[r²SCAN] Mg3WO6 in R-3: volume = 10.8 Å³ per atom
[r2SCAN+rVV10] H4Si2C2OF2 in Imm2: G = 16 GPa, elastic modulus = 39 GPa